With HSE06 hybrid DFT, we obtain for ordered Ge₂BiTa₀.₅Nb₀.₅O₆ (P1) (remark: doubtful: it includes the strain energy of another functional's geometry) a ΔH_mix relative to Ge₂BiNbO₆ (R3) and Ge₂BiTaO₆ (R3) of -0.067 meV per atom.